Calculations on a single Cu adatom on Cu(100) under 3% of biaxial compression with r2SCAN+rVV10 (remark: not checked against measurements) yield a minimum activation energy for surface diffusion by hopping of 0.540 eV.
Calculations on a single Si adatom on uncoated AlN(101̄0) with HSE06//r2SCAN+rVV10 (remark: the same calculation in r2SCAN+rVV10 missed its lab check on barriers) yield a minimum activation energy for surface diffusion by hopping of 0.085 eV and a hopping diffusion barrier along the second easiest direction of 2.098 eV.
Calculations on a single Cu adatom on the Ta(110) surface whose outermost layer is one-quarter Ge with PBEsol (remark: not checked against measurements; the clean slab's structure differs between functionals; the added element's arrangement is assumed) yield a minimum activation energy for surface diffusion by hopping of 0.512 eV and an activation barrier for atomic exchange between the adatom and the surface layer of 0.452 eV.
With RPBE, we obtain for a single Mo adatom on 1 ML pseudomorphic Ta/W(110) (remark: not checked against measurements; the added element's arrangement is assumed) a minimum activation energy for surface diffusion by hopping of 0.487 eV.
Calculations on a single Mo adatom on the Co(0001) surface whose outermost layer is one-quarter Pt with r2SCAN+rVV10 (remark: not checked against measurements; functionals disagree on its spin; the added element's arrangement is assumed) yield a minimum activation energy for surface diffusion by hopping of 0.321 eV and an activation barrier for atomic exchange between the adatom and the surface layer of 1.117 eV.
With RPBE, we obtain for a single Ru adatom on TiN(111), with a full layer of NH in the places of the next N (remark: the same calculation in r2SCAN+rVV10 missed its lab check on barriers; the adatom is metastable, as it's lower once it enters or rearranges the surface; it may sink or react before it hops; it has partly or wholly broken a bond of the surface; an idealized termination) a minimum activation energy for surface diffusion by hopping of 1.391 eV.
With PBEsol, we obtain for a single Ru adatom on Ru(0001) with Zr in a quarter of its top layer (remark: not checked against measurements; the added element's arrangement is assumed) a minimum activation energy for surface diffusion by hopping of 1.316 eV.
Calculations on an isolated Cu adatom on the clean p(2×2) buckled-dimer Si(100) surface with r2SCAN+rVV10 (remark: this method missed its lab check on barriers; the adatom is metastable, as it's lower once it enters or rearranges the surface; it may sink or react before it hops) yield a minimum activation energy for surface diffusion by hopping of 0.592 eV.
Calculations on a single Mo adatom on a pseudomorphic W overlayer two atomic layers thick on Mo(110) with r2SCAN+rVV10 (remark: not checked against measurements; the added element's arrangement is assumed) yield a minimum activation energy for surface diffusion by hopping of 0.795 eV.
Calculations on a single Ru adatom on bare RuAl(110) with rev-vdW-DF2 (remark: the same calculation in r2SCAN+rVV10 missed its lab check on barriers; functionals disagree on its spin) yield a minimum activation energy for surface diffusion by hopping of 0.831 eV.
Calculations on a single Ge adatom on graphene with PBEsol (remark: the same calculation in r2SCAN+rVV10 missed its lab check on barriers) yield a minimum activation energy for surface diffusion by hopping of 0.042 eV.
With RPBE, we obtain for a single W adatom on one layer of pseudomorphic Ru on Rh(111) (remark: not checked against measurements; the added element's arrangement is assumed) a minimum activation energy for surface diffusion by hopping of 0.515 eV.
Calculations on a single Cu adatom on one layer of pseudomorphic Pt on Ir(111) with RPBE (remark: not checked against measurements; the added element's arrangement is assumed) yield a minimum activation energy for surface diffusion by hopping of 0.140 eV.
Calculations on a single Ni adatom on Ag(111) with PBEsol (remark: the same calculation in r2SCAN+rVV10 missed its lab check on barriers) yield a minimum activation energy for surface diffusion by hopping of 0.075 eV.
With RPBE, we obtain for an individual N atom on the (111) surface of Pt (remark: the same calculation in r2SCAN+rVV10 missed its lab check on barriers) a minimum activation energy for surface diffusion by hopping of 0.756 eV.
Calculations on a single copper adatom supported on monolayer HfS₂ in the 1T phase with PBEsol (remark: the same calculation in r2SCAN+rVV10 missed its lab check on barriers) yield a minimum activation energy for surface diffusion by hopping of 0.615 eV.